Cu₂BiSbS₄ (space group P2₁/m) was studied in PBE+D3(BJ), where its theoretical smallest direct gap equals 0.871 eV.